Calculated properties

Q: What does r2SCAN ΔSCF give for a Ga atom (with a share of the trapped electrons; neighbours O at 1.92, 1.92, 2.11 and 2.27 Å; nearest metal Ga at 2.43 Å; 1.69 Å from the defect) at an O vacancy holding one H (charge -1; as H on metal; the missing O was bonded to 3 Ga and 1 Zn; nearest metals Ga at 1.6 Å, Ga at 1.7 Å, Ga at 2.3 Å, Zn at 2.6 Å and Ga at 3.4 Å) in amorphous ternary oxide containing gallium and zinc in a mole ratio of 5 to 1 (remark: not checked against measurements; a learned potential made the glass; metals trap two of the electrons; without the cell's charged background, about 0.2 eV higher per unit of positive charge)?
A: The Ga 2p binding energy relative to the average for gallium in the defect-free film is -0.66 eV.